r2SCAN+rVV10 run on (101) face of α-cristobalite (SiO₂) bearing 4.9 single silanols (≡Si–OH) per square nanometre, reaction O-SiHCl2* + H2O2 → O-SiCl2(OH)* + H2O (oxidant's insertion; following O-H* + SiHCl3 → O-SiHCl2* + HCl; the grafted Si is bonded to one O of the surface), A_cell = 1.63 nm² finished: post-reaction bond distance R(Si-O) of the newly formed bond = 1.62 Å, post-reaction bond distance R(H-O) of the newly formed bond = 0.98 Å